DFT results

MACE-MPA-0 (machine-learned potential) run on MgZrRh (Pnma), Ir substituting for Rh, 1 in 8 finished: substitution energy = -0.23 eV
SevenNet-l3i5 (machine-learned potential) run on Ti3Co4Zn (R-3m), Mn_Ti (14-fold site), substitution level 1/12 finished: substitution energy = 0.95 eV
DFT (LDA) run on ScInS2 (R-3m), Pb_In, substitution level 1/7 (remark: doubtful: it includes the strain energy of another functional's geometry) finished: substitution energy = 1.07 eV
DFT (LDA) run on RhZn7 (Fm-3m), Pt_Rh, substitution level 1/4 finished: substitution energy = -0.03 eV
hybrid DFT (HSE06) run on Y4InSnC2 (P-6m2), Ge_In, substitution level 1/4 (remark: doubtful) finished: substitution energy = -0.28 eV
PET-OMat-S (machine-learned potential) run on MgY2Te4 (I4_1/amd), Se_Te, substitution level 1/16 finished: substitution energy = -0.69 eV
PET-OMat-S+D3(BJ) (machine-learned potential) run on YScO3 (R3), La_Sc (site 2 of 2), substitution level 1/8 finished: substitution energy = -0.08 eV
r²SCAN+D3(BJ)-ATM run on InSeO3F (P2_1/m), As_O (2-fold site), substitution level 1/12 finished: substitution energy = 4.73 eV
DFT (LDA) run on Ga5AlSb6 (Pmm2), Pb substituting for Al, 1 in 4 (remark: doubtful: it includes the strain energy of another functional's geometry) finished: substitution energy = 1.10 eV
DFT-PBEsol run on Sc2FePt (Fm-3m), Ni_Fe, substitution level 1/8 finished: substitution energy = -0.72 eV
mBEEF run on MnFe2ZnN (P4/mmm), Cd_Fe, substitution level 1/12 (remark: doubtful: it includes the strain energy of another functional's geometry) finished: substitution energy = 2.18 eV
DFT (LDA) run on ceria (CeO2), Nb_Ce, substitution level 1/8 (remark: doubtful: it includes the strain energy of another functional's geometry) finished: substitution energy = 3.33 eV
MACE-MPA-0 (machine-learned potential) run on cinnabar (HgS) (P3_221), C_S, substitution level 1/12 (remark: doubtful: it includes the strain energy of another functional's geometry) finished: substitution energy = 4.87 eV
r²SCAN+D3(BJ)-ATM run on NbSiSe (P4/nmm), Zn substituting for Si, 1 in 8 finished: substitution energy = 0.72 eV
PET-OMat-S (machine-learned potential) run on WMnRu2 (Fm-3m), Nb_W, substitution level 1/8 finished: substitution energy = -0.79 eV
hybrid DFT (HSE06) run on InGa3Se4, Ge substituting for Ga (site 3 of 3) in a sheet, 1 in 12 (remark: doubtful: it includes the strain energy of another functional's geometry) finished: substitution energy = 2.09 eV